Simulation summary

A surface W atom (bonded to H and 10 W; level with the adsorbate-free surface's top heavy atom; one of 2 alike) beside reacted NH2 (split into NH (on W) and H (on W)) on bare W(110) (coverage 0.88 per nm²) was studied in r2SCAN on r2SCAN+rVV10 geometries (remark: other products may be lower), where its Bader charge of W (ground state) equals 0.07 e and its Bader charge of W (with the core hole, counting its charge) equals -0.51 e.